Simulation summary

[r²SCAN shifted to the HSE06 gap] neodymium oxyselenide (Nd2O2Se) [#164]: refractive index perpendicular to the c axis at 589 nm = 2.32, index of refraction for c-polarized light (589 nm) = 2.36
[r²SCAN shifted to the HSE06 gap] K3NaF6 [#15]: 589 nm refractive index along an indicatrix axis inclined at 38° to a = 1.33, refractive index at 43° from [001] at a wavelength of 589 nm = 1.56, refractive index n along [010] at λ = 589 nm = 1.75
[r²SCAN+rVV10 shifted to the HSE06 gap] C15H17ClO [P21]: refractive index n along [010] at λ = 589 nm = 1.66, 589 nm refractive index along an indicatrix axis inclined at 45° to a = 1.74, refractive index at 35° from [001] at a wavelength of 589 nm = 2.06
[r²SCAN shifted to the HSE06 gap] YScWO6 [#163]: refractive index perpendicular to the c axis at 589 nm = 2.19, index of refraction for c-polarized light (589 nm) = 2.09
[r²SCAN shifted to the HSE06 gap] Ba2SrTi3O9 [#35]: n (E ∥ a, λ = 589 nm) = 2.33, refractive index n along [010] at λ = 589 nm = 2.33, index of refraction for c-polarized light (589 nm) = 2.27
[r²SCAN shifted to the HSE06 gap with spin–orbit coupling] TlH2SCl [#51]: n (E ∥ a, λ = 589 nm) = 2.05, refractive index n along [010] at λ = 589 nm = 2.04, index of refraction for c-polarized light (589 nm) = 1.97
[r²SCAN shifted to the HSE06 gap] Ca2Ru7O18 [#2]: principal refractive index at 589 nm (34° from b) = 3.15, 589 nm refractive index along an indicatrix axis inclined at 24° to a = 3.50, refractive index at 28° from [001] at a wavelength of 589 nm = 5.10
[r²SCAN+U+rVV10 shifted to the HSE06 gap] RbKFe2Cl8 [#12]: n (E ∥ a, λ = 589 nm) = 1.72, refractive index n along [010] at λ = 589 nm = 1.74, index of refraction for c-polarized light (589 nm) = 1.77
[r²SCAN shifted to the HSE06 gap] Ba3Y2H2O5 [#44]: n (E ∥ a, λ = 589 nm) = 1.96, refractive index n along [010] at λ = 589 nm = 1.94, index of refraction for c-polarized light (589 nm) = 1.94
[r²SCAN+rVV10 shifted to the HSE06 gap] C3H6O2 [#14]: 589 nm refractive index along an indicatrix axis inclined at 35° to a = 1.48, refractive index at 34° from [001] at a wavelength of 589 nm = 1.57, refractive index n along [010] at λ = 589 nm = 1.61
[r²SCAN+rVV10 shifted to the HSE06 gap] K4LaCe3S8 [#166]: refractive index perpendicular to the c axis at 589 nm = 2.10, index of refraction for c-polarized light (589 nm) = 1.98
[r²SCAN shifted to the HSE06 gap] RbInH2 [#62]: n (E ∥ a, λ = 589 nm) = 2.12, refractive index n along [010] at λ = 589 nm = 6.49, index of refraction for c-polarized light (589 nm) = 2.12
[r²SCAN shifted to the HSE06 gap] CsKRuO4 [#11]: refractive index along c* at a wavelength of 589 nm = 1.88, 589 nm refractive index along an indicatrix axis inclined at 7° to a = 1.93, principal refractive index at 589 nm (7° from b) = 1.96
[r²SCAN+rVV10 shifted to the HSE06 gap] Rb3As2Br6Cl3 [#164]: refractive index perpendicular to the c axis at 589 nm = 2.36, index of refraction for c-polarized light (589 nm) = 2.34
[r²SCAN+rVV10 shifted to the HSE06 gap] HgAlSeBr [#156]: refractive index perpendicular to the c axis at 589 nm = 2.58, index of refraction for c-polarized light (589 nm) = 2.42
[r²SCAN shifted to the HSE06 gap] NaPuO4 [#14]: refractive index at 49° from [001] at a wavelength of 589 nm = 2.09, refractive index n along [010] at λ = 589 nm = 2.23, 589 nm refractive index along an indicatrix axis inclined at 30° to a = 2.27
[r²SCAN+rVV10 shifted to the HSE06 gap] K2YPuTe4 [#10]: refractive index n for 589 nm light polarised almost normal to the a–b plane = 2.42, refractive index n along [010] at λ = 589 nm = 2.71, 589 nm refractive index along an indicatrix axis inclined at 4° to a = 2.75
[r²SCAN+rVV10 shifted to the HSE06 gap] K2Cu2HgCl6 [C2/m]: refractive index at 12° from [001] at a wavelength of 589 nm = 2.13, 589 nm refractive index along an indicatrix axis inclined at 18° to a = 2.35, refractive index n along [010] at λ = 589 nm = 2.43
[r²SCAN+rVV10 shifted to the HSE06 gap] C13H13NO6 [P-1]: principal refractive index at 589 nm (40° from b) = 1.56, 589 nm refractive index along an indicatrix axis inclined at 39° to a = 1.86, principal refractive index at 589 nm (50° from b) = 2.28
[r²SCAN+rVV10 shifted to the HSE06 gap] Rb3Sr2US6 [#12]: refractive index along c* at a wavelength of 589 nm = 2.07, refractive index n along [010] at λ = 589 nm = 2.13, n (E ∥ a, λ = 589 nm) = 2.13
[r²SCAN shifted to the HSE06 gap] Sr2Zr7O16 [#148]: refractive index perpendicular to the c axis at 589 nm = 2.06, index of refraction for c-polarized light (589 nm) = 2.11
[r²SCAN+rVV10 shifted to the HSE06 gap] KC4O3SF9 [P-1]: refractive index along c* at a wavelength of 589 nm = 1.47, refractive index n along [010] at λ = 589 nm = 1.48, 589 nm refractive index along an indicatrix axis inclined at 3° to a = 1.50
[r²SCAN shifted to the HSE06 gap] Cm(CN2)Cl [P21/m]: refractive index at 20° from [001] at a wavelength of 589 nm = 1.99, refractive index n along [010] at λ = 589 nm = 2.01, 589 nm refractive index along an indicatrix axis inclined at 10° to a = 2.44
[r²SCAN shifted to the HSE06 gap] MgGaIO6 [#163]: refractive index perpendicular to the c axis at 589 nm = 1.90, index of refraction for c-polarized light (589 nm) = 1.83